Calculated properties

According to r2SCAN+rVV10 with HSE06 band edges, cubic Sc4C3(100) on top of cubic SrO(100) has a valence-band edge of Sc4C3 above that of SrO of 3.66 eV and a conduction-band edge of Sc4C3 above that of SrO of -0.141 eV.

According to HSE06+SOC, the Ge–GaAs0.3125P0.4375Sb0.25 heterointerface, coherently strained to (110)-oriented Ge (remark: this method failed a lab check: barrier for electrons) has a conduction-band edge of GaAs0.3125P0.4375Sb0.25 above that of Ge of 0.277 eV.

According to r2SCAN+rVV10, a film of cubic ZrRu(110) on cubic CdTe(110) has a minimum distance across the interface d_min of 2.59 Å and a dipole potential step across the interface of 0.0771 eV.

At the r2SCAN+rVV10 level, a film of tetragonal In(101) on hexagonal Tc(10-10), lattice match 4 shows an ideal work of separation of 2.89 J m-2, a minimum distance across the interface d_min of 2.72 Å and a Φ(In) − Φ(Tc) of -0.617 eV.

At the DFT-r2SCAN level, orthorhombic La3Ga8 (space group Immm) shows a bulk modulus of 73 GPa.

According to r2SCAN with hybrid band edges, GaN with an a-Al0.9B0.1O0.33N0.78 overlayer (remark: a learned potential made the glass; this method failed a lab check: barrier for electrons) has a conduction band offset (CBO, Al0.9B0.1O0.33N0.78 relative to GaN) of 1.57 eV.

At the r2SCAN+rVV10 level, In2O3(01−12) (corundum type) with a Cr(110) overlayer (remark: this method failed a lab check: a work of adhesion's change between two substrates) shows an ideal work of separation of 3.04 J m-2, a work of adhesion (limited to the metal's work of cohesion) of 3.04 J m-2 and a contact angle (CA) of 91.7 degrees.

At the r2SCAN+rVV10 level, a film of hexagonal Ta2GaC(0001) on rhombohedral LaCuO3(11-20) shows an ideal work of separation of 6.33 J m-2, a minimum distance across the interface d_min of 1.91 Å and a Φ(Ta2GaC) − Φ(LaCuO3) of -0.923 eV.

At the DFT-r2SCAN level, Hg solute in Cu at 550 K shows a segregation free energy at grain boundaries (ΔF_seg) of -0.535 eV, a minimum segregation energy of -0.887 eV and a volume misfit of the solute atom of 9.76 Å³.

According to r2SCAN+rVV10, Cmc21 Ca3Ti2O7(110) on Fd-3m MgAl2O4(111) has an ideal work of separation of 2.44 J m-2, a minimum distance across the interface d_min of 1.86 Å and a dipole potential step across the interface of -0.282 eV.

According to r2SCAN+rVV10 with HSE06 band edges, C2/c Al2Ge2O7(110) on R3m CsGeI3(11-20) has a valence-band edge of Al2Ge2O7 above that of CsGeI3 of -2.31 eV and a conduction-band edge of Al2Ge2O7 above that of CsGeI3 of 2.28 eV.

At the r2SCAN+rVV10 level, a film of cubic NiAl(111) on rhombohedral CrGeTe3(0001) (remark: this method failed a lab check: work of separation) shows an ideal work of separation of 1.45 J m-2.